Calculated properties

PBEsol on r2SCAN geometries gives indium replacing molybdenum in Mo$_{2}$C [Pbcn, orthorhombic] (rich limits set by the pure elements or spontaneous vacancies, ignoring other compounds) (remark: not checked against measurements) a solution energy (Mo-rich, In from bulk In) of 2.80 eV and a solution energy (C-rich, In from bulk In) of 2.50 eV.
PBEsol on r2SCAN geometries predicts that gallium replacing molybdenum in Mo$_{3}$Si [Pm-3n, cubic] (rich limits set by the pure elements or spontaneous vacancies, ignoring other compounds) (remark: not checked against measurements) has a solution energy (Mo-rich, Ga from bulk Ga) of 1.73 eV and a solution energy (Si-rich, Ga from bulk Ga) of 1.24 eV.
DFT-r2SCAN gives beryllium replacing tungsten in WC [P-6m2, hexagonal] (rich limits set by the pure elements or spontaneous vacancies, ignoring other compounds) (remark: not checked against measurements; may not be converged with the cell's size) a solution energy (W-rich, Be from bulk Be) of 4.70 eV and a solution energy (C-rich, Be from bulk Be) of 4.23 eV.
RPBE on rescaled r2SCAN geometries gives interstitial N in TiSi2 [Cmcm] (most stable site, N next to 3 Si and 2 Ti, N taken from NH3 with release of H2) (remark: not checked against measurements) a solution energy (without zero-point energy) of 2.29 eV and a solution energy (with zero-point energy from r2SCAN) of 1.90 eV.
RPBE on rescaled r2SCAN geometries predicts that carbon trapped by the nitrogen vacancy in AlTiN$_{2}$ [I4$_{1}$/amd, tetragonal] (C next to 3 Al and 3 Ti, including the vacancy's formation, C taken from CH4 with release of H2, removed N referred to the pure element) (remark: not checked against measurements) has a solution energy (without zero-point energy) of 3.00 eV and a solution energy (with zero-point energy from r2SCAN) of 2.48 eV.
DFT-r2SCAN predicts that carbon trapped by the molybdenum vacancy in AlMo$_{3}$ [Pm-3n, cubic] (C next to 4 Mo and 2 Al, including the vacancy's formation, C taken from CH4 with release of H2, removed Mo referred to the pure element) (remark: not checked against measurements) has a solution energy (without zero-point energy) of 5.52 eV and a solution energy (with zero-point energy) of 4.92 eV.
RPBE on r2SCAN geometries gives a single interstitial Y atom in a-Cu$_{50}$Zr$_{50}$ (relaxed from the largest voids, mean over sites) (remark: not checked against measurements; a learned potential made the glass) a solution energy (against bulk Y) of 0.86 eV.
PBEsol on r2SCAN geometries gives Rh on Ta's site in Ta [Im-3m] (remark: not checked against measurements) a solution energy (against bulk Rh) of -1.28 eV.
DFT-r2SCAN predicts that an interstitial oxygen atom in MoP [P-6m2, hexagonal] (most stable site, O next to 3 Mo and 6 P, O taken from H2O with release of H2) (remark: not checked against measurements) has a solution energy (without zero-point energy) of 2.72 eV and a solution energy (with zero-point energy) of 2.51 eV.
PBEsol on r2SCAN geometries gives rhodium replacing aluminum in AlV$_{2}$C [P6$_{3}$/mmc, hexagonal] (remark: not checked against measurements) a solution energy (against bulk Rh and bulk Al) of 0.16 eV.
RPBE on r2SCAN geometries predicts that lithium replacing niobium in NbSi$_{2}$ [P6$_{2}$22, hexagonal] (rich limits set by the pure elements or spontaneous vacancies, ignoring other compounds) (remark: not checked against measurements) has a solution energy (Nb-rich, Li from bulk Li) of 2.41 eV and a solution energy (Si-rich, Li from bulk Li) of 0.83 eV.
r2SCAN on r2SCAN+rVV10 geometries gives one triplet O2 molecule in La$_{2}$Si$_{2}$O$_{7}$ with an amorphous structure (at one cell's lowest site, centred 2.35 Å from the nearest atom of the undisturbed glass, closest contact O to O 2.45 Å) (remark: not checked against measurements; a learned potential made the glass; the search can miss sites where the gas takes an electron or reacts) a solution energy (from the free gas, negative if bound) of 0.60 eV.
optB86b-vdW on r2SCAN geometries predicts that iron replacing tantalum in TaN [P-6m2, hexagonal] (rich limits set by the pure elements or spontaneous vacancies, ignoring other compounds) (remark: not checked against measurements) has a solution energy (Ta-rich, Fe from bulk Fe) of 2.73 eV and a solution energy (N-rich, Fe from bulk Fe) of 0.06 eV.
PBEsol on r2SCAN geometries predicts that chromium replacing silicon in Ni$_{3}$Si [Pm-3m, cubic] (remark: not checked against measurements) has a solution energy (against bulk Cr and bulk Si) of 2.44 eV.
PBEsol on r2SCAN geometries gives osmium replacing nitrogen in Ta$_{2}$N [P-31m, trigonal] (the lowest of the inequivalent sites) (remark: not checked against measurements) a solution energy (against bulk Os and N2) of 8.36 eV.
RPBE on r2SCAN geometries predicts that an interstitial magnesium atom in Pd$_{2}$Si [P-62m, hexagonal] (remark: not checked against measurements) has a solution energy (against bulk Mg) of -0.32 eV.